| Compound | Case | Method | Remark | Result |
|---|---|---|---|---|
| reaction of HF with the germanium silicate model compound GeF3-OSi(OH)3 to break the Ge–O bond under aqueous conditions | 3 further explicit waters, etchant at 1 mol/L, associative path | PBE0-D3(BJ)/SMD//B3LYP-D4 | this method missed its lab check; in ωB97M-V/SMD it lies below a neighboring minimum, so is no barrier from that side | G_rel of the 3rd TS (H transfer, T = 25 °C, zero at separated reactants) -43.8 kJ mol⁻¹ |
| cleavage of the Hf–O bond by HF in water for the Hf(OH)3-OHf(OH)3 cluster model of HfO2 | no further explicit waters, etchant at 1 mol/L, a path on which the metal first binds the new group | ωB97M-V/C-PCM//B3LYP-D4 | this method missed its lab check; in ωB97M-V/SMD it lies below a neighboring minimum, so is no barrier from that side; includes the metal's uptake of water; the metal may hold too few waters; forms with a further bridge, which can be much lower, were left out | relative Gibbs energy of TS3 (Hf-O scission, 25 °C, separated reactants = 0) -14.3 kJ mol⁻¹ |
| aqueous-phase Ge–O bond cleavage by H2O in the Ge(OH)F2-OSiH3 model cluster for the oxide of SiGe | 3 further explicit waters, in pure water, associative path | LC-ωPBE-D3(BJ)/SMD//B3LYP-D4 | this method missed its lab check; in ωB97M-V/SMD it lies below a neighboring minimum, so is no barrier from that side | free energy of the third transition state (2 hydrogen transfers) relative to the isolated reactants at 25 °C 14.1 kJ mol⁻¹; G(TS4) − G(separated reactants) for H transfer at 25 °C 14.4 kJ mol⁻¹ |
| Si-Si bond-breaking attack of OH⁻(aq) on the Si(SiH3)F2-SiH3 cluster model of silicon | no further explicit waters, etchant at 1 mol/L, associative path | ωB97M-V/C-PCM//B3LYP-D4 | this method missed its lab check; in ωB97M-V/SMD it lies below a neighboring minimum, so is no barrier from that side; with so few waters the separated reactants lie too high, so the etchant seems too reactive | G_rel of the 3rd TS (H transfer, T = 25 °C, zero at separated reactants) -123.8 kJ mol⁻¹ |